Q: What does PET-OMat-S (machine-learned potential) give for Cs2CdZnP2 [P-6m2]?
A: The polycrystalline shear modulus in the Voigt-Reuss-Hill approximation is 17.05 GPa, the Hill-averaged Young's modulus is 42.69 GPa, the second-order elastic constant C11 is 70.77 GPa, the second-order elastic constant C12 is 24.85 GPa, the second-order elastic constant C13 is 9.73 GPa and the second-order elastic constant C33 is 42.07 GPa.

Task: estimate the BLYP+SOC result for LaPt2Si [R-3m] (remark: doubtful: it includes the strain energy of another functional's geometry).
Answer: formation energy from the elements -0.94 eV atom⁻¹

Task: estimate the r²SCAN result for ZrV2C2 [Immm].
Answer: EPC constant λ 0.236 and electron mean free path (EMFP) at 300 K 10.21 nm

Task: estimate the LDA result for h-W2N3.
Answer: atomic volume 10.7 Å3/atom

Task: estimate the r²SCAN result for BaAg2SnS2Se2 [C2] (+2% biaxial strain in the (001) plane, other dimensions held).
Answer: lowest q = 0 optical phonon frequency ν_opt (minus sign if imaginary) 35.40 1/cm

Task: estimate the N12 result for ordered NaBa0.5Sr0.5Sb [P-4m2] (using the Na2BaSrAs2 cell parameters).
Answer: lowest q = 0 optical phonon frequency ν_opt (minus sign if imaginary) 55.38 1/cm

Q: What does HSE06 give for TiPtCuIn [F-43m] (remark: without LO-TO splitting)?
A: The top zone-centre optical mode is 207 1/cm.

Task: estimate the MS-PBEl result for ScAuGe [P63mc] (+0.5% [11-20] uniaxial strain).
Answer: theoretical band gap 0.00 eV